| Compound | System | Functional | Remark | Energy of the pre-reaction complex relative to the gas-phase molecule and the bare glass [eV] |
|---|---|---|---|---|
| organosilicate glass (SiCOH) with two methyl groups to three Si (modelled as Si27C18O45H54) | reaction Si-CH3 + HBr → Si-Br + CH4 of one molecule with one Si-CH3 bond, at one 1.84 Å bond picked as typical, with the attacked Si bonded to 3 O and 1 C, and the leaving C to 3 H and 1 Si at angles of 110°, 112° and 112° to the bond | PBE0-D3(BJ) on r2SCAN+rVV10 geometries | not checked against measurements; the glass is a bond-switching model | -0.40 |
| amorphous Si₃₆N₂₂C₂₈H₅₄ (SiCN:H, [H] = 39 at.%) | reaction Si-N + HCl → Si-Cl + H-N of one molecule with one Si-N bond, at one 1.77 Å bond picked for a low transition state, with the attacked Si bonded to 1 H, 1 N and 2 C, and the leaving N to 1 H and 2 Si at angles of 114° and 121° to the bond | PBE0-D3(BJ) on r2SCAN+rVV10 geometries | not checked against measurements; the glass is a bond-switching model | -0.39 |